Computed values

* BaPdO3(100) slab (#12), film 9.7 angstroms in thickness: HSE06 calculated lowest direct bandgap 3.615 eV
* BaMgAsH (P4/nmm), (101) surface, 11.9 Å film: BEEF-vdW calculated lowest direct bandgap 1.489 eV
* MgGa2Te4(101) slab (#121), film 5.4 angstroms in thickness: HSE06 calculated lowest direct bandgap 2.071 eV
* Re2STe3 (#2), two-dimensional (2D) nanosheet, number of layers: 2: mTASK calculated lowest direct bandgap 1.400 eV
* SnGe4S2Se3(11-20) slab (#160), film 3.9 angstroms in thickness: HSE06 calculated lowest direct bandgap 1.642 eV
* Mg2ZnSSe2 (Cmc21), (100) surface, 18.5 Å film: HSE06 calculated lowest direct bandgap 3.580 eV
* Li2ThBr6 (#162), two-dimensional (2D) nanosheet, number of layers: 2: HSE06+D3(BJ) calculated lowest direct bandgap 5.512 eV
* Cs2CaCl2I2 (I4/mmm), (100) surface, 8.1 Å film: HSE03 calculated lowest direct bandgap 4.193 eV
* CdHg2Zn2Se5 (I-4m2), (100) surface, 4.2 Å film: LDA calculated lowest direct bandgap 1.558 eV
* MgZnSSe(10-10) slab (#186), film 10.4 angstroms in thickness: r²SCAN calculated lowest direct bandgap 2.436 eV
* LiTl2GaF6(11-20) slab (#164), film 8.8 angstroms in thickness: PBEsol calculated lowest direct bandgap 4.781 eV
* Sc2S3 (#164), two-dimensional (2D) nanosheet, number of layers: 3: evGW0@r2SCAN calculated lowest direct bandgap 4.355 eV [experimental value: bulk Sc2S3 (Fddd): band gap 2.8 eV]